r2SCAN+rVV10, against HSE06's band edges gives substitutional Zn on the Sc site in orthorhombic ScSCl (No. 59) a donor ionization energy of 2.37 eV, an acceptor transition level relative to the valence band maximum of 0.70 eV and a distance of the deepest charge transition level from the closer band edge of 0.70 eV. r2SCAN, against HSE06's band edges predicts that substitutional Cu on the Zn site in orthorhombic MgZn2S3 (No. 36) has a donor ionization energy of 3.43 eV, a distance of the deepest charge transition level from the closer band edge of 1.41 eV and a Cu acceptor level above the valence band maximum of 1.41 eV. r2SCAN, against HSE06's band edges gives the H interstitial in monoclinic BeSiAs2 (No. 4) a donor ionization energy of 0.82 eV, an acceptor transition level relative to the valence band maximum of 0.59 eV, a distance of the deepest charge transition level from the closer band edge of 0.59 eV and a ΔE_form(H_i, q = +1) at the VBM of 1.48 eV. r2SCAN, against HSE06's band edges gives Fe on Ga's site in Ca2Ga2O5 (Ima2) a donor ionization energy of 2.55 eV, a distance of the deepest charge transition level from the closer band edge of 1.47 eV and an acceptor transition level relative to the valence band maximum of 3.44 eV. r2SCAN+rVV10, against HSE06's band edges gives interstitial H in InAl4Sb4As (R3m) a donor ionization energy of 0.51 eV, an acceptor transition level relative to the valence band maximum of 0.62 eV, a distance of the deepest charge transition level from the closer band edge of 0.51 eV and a ΔE_form(H_i, q = +1) at the VBM of 1.27 eV. a hydrogen-like model (on r2SCAN's band mass) gives interstitial H in LiGaZrSn2Ta2O13 (C2221) (remark: a hydrogen-like estimate) a donor ionization energy of 0.02 eV and a distance of the deepest charge transition level from the closer band edge of 0.02 eV. r2SCAN, against HSE06's band edges gives the Cu interstitial in monoclinic AlTaO4 (No. 13) a donor ionization energy of 0.89 eV and a distance of the deepest charge transition level from the closer band edge of 2.45 eV. r2SCAN, against HSE06's band edges predicts that interstitial H in SrTi3O7 (P21/m) has a donor ionization energy of 0.17 eV, an acceptor transition level relative to the valence band maximum of 3.95 eV, a distance of the deepest charge transition level from the closer band edge of 0.17 eV and a H⁺ interstitial formation energy at the top of the valence band (chemical potential from H2 gas) of -2.24 eV. r2SCAN+rVV10, against HSE06's band edges predicts that substitutional Be on the B site in rhombohedral WB6O12 (No. 148) has a donor ionization energy of 3.51 eV, an acceptor transition level relative to the valence band maximum of 1.56 eV and a distance of the deepest charge transition level from the closer band edge of 1.56 eV. r2SCAN, against HSE06's band edges gives the H interstitial in orthorhombic Cu2ZnSiSe4 (No. 31) a donor ionization energy of 1.01 eV, an acceptor transition level relative to the valence band maximum of 0.67 eV, a distance of the deepest charge transition level from the closer band edge of 0.67 eV and a ΔE_form(H_i, q = +1) at the VBM of 1.25 eV. r2SCAN+rVV10, against HSE06's band edges predicts that interstitial H in SbSiAs4Te3 (P-3) has a donor ionization energy of 1.02 eV, an acceptor transition level relative to the valence band maximum of 0.03 eV, a distance of the deepest charge transition level from the closer band edge of 0.03 eV and a H⁺ interstitial formation energy at the top of the valence band (chemical potential from H2 gas) of 1.50 eV. r2SCAN, against HSE06's band edges predicts that interstitial Be in Be2GaPN4 (Pmn21) has a donor ionization energy of 2.09 eV, an acceptor transition level relative to the valence band maximum of 4.86 eV and a distance of the deepest charge transition level from the closer band edge of 2.27 eV.